Computed values

Zr$_{32}$BC$_{24}$N$_7$ in P4/mmm, #123, (001) slab / the study of adsorption in HSE06 (starting from r²SCAN's structures) / adsorption energy of N by HSE06: -0.96 eV / adsorption energy of H less that of N by HSE06: 0.38 eV